Calculations on an O atom (bonded to 1 In and 3 Ga; 3.76 Å from the defect) at an O vacancy holding one H (charge +1; as H on metal; the missing O was bonded to 1 In, 1 Ga and 1 Zn; nearest metals Ga at 2.0 Å, In at 2.1 Å, Zn at 2.7 Å, In at 3.1 Å and Ga at 3.4 Å) in amorphous InGaZnO4 (cooled at 270 K/ps) with r2SCAN (remark: not checked against measurements; a learned potential made the glass; without the cell's charged background, about 0.2 eV higher per unit of positive charge; with the core hole its sign may differ) yield an initial-state O 1s binding energy relative to the average for oxygen in the defect-free film of -0.18 eV and an initial-state ΔBE(O 1s) vs. the same atom without the defect of 0.08 eV.